Calculated properties

Ag (Fm3̄m), iridium impurity atoms dissolved / optB86b-vdW on r2SCAN geometries (remark: the same calculation in r2SCAN missed its lab check on differences between solutes) / equilibrium activation energy of diffusion by vacancies, from its most stable site: 2.38 eV
amorphous In-Zn oxide (In:Zn = 1:3), O atom (bonded to 4 Zn; 3.32 Å from the defect) at an O vacancy holding one H (charge +1; as H on metal; the missing O was bonded to 4 Zn; nearest metals Zn at 1.9 Å, Zn at 2.0 Å, Zn at 2.1 Å, Zn at 2.7 Å and Zn at 3.4 Å) / HSE06 on r2SCAN geometries (remark: such values missed their lab check; a learned potential made the glass) / quadrupole coupling C_Q of ¹⁷O: -2.37 MHz
rhombohedral TiBaO₃, Pd at the Ti position (Pd_Ti) / r2SCAN with HSE06 band edges (remark: a charge may not be stable; a lower state may be missing; the carriers may be the host's own; a further charge may be stable) / lowest stable charge: -4 e
t-HfO₂ (001) slab in vacuum (P42/nmc, 2 cation layers), 2 adsorbed H₂O per face per 25 Å² surface unit cell, indices based on a 3.6 × 3.6 × 5.2 Å unit cell / HSE06 on r2SCAN+rVV10 geometries (remark: this method missed its lab check; it may have no barrier to the lower form; sensitive to the arrangement of H; only metastable; the k-mesh can miss a band edge) / ionisation energy (from the bulk band edge, face with the higher vacuum level): 6.59 eV / ionisation energy (from the bulk band edge, face with the lower vacuum level): 6.08 eV